zircon-type hafnium(IV) silicate, migration of the Ag interstitial, net charge 0, unpaired electrons: 1 by HSE06 -> energy barrier for migration along [0 0 1] 0.08 eV
NbInF₆ [Fm3̄m, No. 225], (100) surface, top layer F, then InNbF₄ by r2SCAN -> γ_surf 0.03 J/m^2
ordered In₀.₂₅Ga₀.₇₅N [Cm, No. 8], (111̄) surface, top layer InGaN₂, then Ga₂N₂, from the bulk band edges by HSE06 -> electron affinity χ 3.29 eV
hafnium pyroarsenate [P2₁/c, No. 14], Hᵢ by HSE06 -> (1+/1-) charge transition level above the VBM 4.05 eV, (1+/1-) charge transition level below the CBM 2.19 eV
ZnSr₂P₂ [Cmc2₁, No. 36], Hᵢ by HSE06 -> (1+/1-) charge transition level above the VBM 0.83 eV, (1+/1-) charge transition level below the CBM 0.71 eV
cubic pyrochlore yttrium digermanate, Zr_Y by r2SCAN with HSE06 band edges (remark: further charges may be stable) -> ZPL for capture of a valence-band hole (initial charge state 0) 4.50 eV, Franck-Condon shift dFC for capture of a hole by a center of charge 0 0.89 eV, average phonon energy ⟨ħω⟩ for hole trapping at a defect of charge 0 74 meV, lower bound to the Huang-Rhys S factor for hole capture at a centre in charge state 0 12.0, classical energy barrier for hole capture by multiphonon emission at charge 0 3.69 eV, vertical emission energy for radiative hole capture by the 0 state 3.62 eV
In₂Au [Fm3̄m, No. 225], (111) surface, top layer In, then Au by r2SCAN -> perpendicular relaxation of the outermost indium atoms away from the slab's central plane 0.03 angstrom
hexagonal cesium cadmium tribromide, Pr_Cd by r2SCAN+rVV10 with HSE06 band edges -> 300 K emission peak width (FWHM) for capture of a VBM hole by the 0 charge state 0.61 eV